LaScPd2Ga2 (P-3m1), (10-10) surface, 3.8 Å film by vdW-DF (remark: doubtful) => E_vac − EF 3.95 eV
cubic ZrN, Cr incorporated on the Zr sublattice (CrZr), 6.25% Cr by GGA-PBEsol (remark: doubtful) => cell spin magnetic moment 2.525 μ_B
trigonal TaSn4S7Se3 (No. 156), neutral Sn on the Se site (SnSe) (site 2 of 3), 45-atom cell, from the pure elements by r²SCAN+D3(BJ) => defect formation energy 1.46 eV
PtTeSe4 (P-1), sheet, 2 layers by rVV10 => calculated electronic band gap 0.38 eV
L12 CoPt3, Ni incorporated on the Co sublattice (NiCo), 1 in 8 by GGA-PBEsol => near-Fermi-level density of states (DOS, window half-width ≈ 0.4 eV) 1.321 states/eV per atom, DOS spin polarization near EF -38.60 %, largest on-site spin moment 1.940 μ_B
(11-20) hexagonal BaPdAs surface (No. 187), 10.8 Å film by TM (remark: doubtful: it includes the strain energy of another functional's geometry) => E_surf 0.96 J m-2
tetragonal Pd2Au2Al (No. 139), Sn incorporated on the Al sublattice (SnAl), 1 in 5 by r²SCAN => near-Fermi-level density of states (DOS, window half-width ≈ 0.4 eV) 0.304 states/eV per atom
(010) orthorhombic Mg2ZnO3 surface (No. 40), 7.9 Å film by r²SCAN+D3(BJ)-ATM => E_surf 1.00 J m-2
Mg2Sc3Ag (P4/mmm) by GGA-PBEsol => formation energy from the elements -0.12 eV atom⁻¹
tetragonal BaZnBiSb (No. 139) by GGA-PBEsol => compression modulus 40 GPa
(001) monoclinic Ti4C2O surface (No. 12), 13.9 Å film by GGA-PBEsol => E_vac − EF 4.44 eV
tetragonal ZrOTe (No. 129), Se incorporated on the Te sublattice (SeTe), 1 in 8 by GGA-PBEsol (remark: doubtful: it includes the strain energy of another functional's geometry) => substitution energy -0.68 eV